Computed values

We ran HSE06 on pyrite-type cobalt phosphosulfide and found that its atomic volume is 13 Å³/atom.

We ran r²SCAN+SOC on PbSe2 (space group P42/mnm) and found that its atomic volume is 31 Å³/atom.

When ordered Zn0.5Hg0.5InF5 (space group No. 2) is calculated with PBEsol, the atomic volume is 15 Å³/atom.

When ZnRh3 (space group No. 139) is calculated with HISS, the atomic volume is 13 Å³/atom.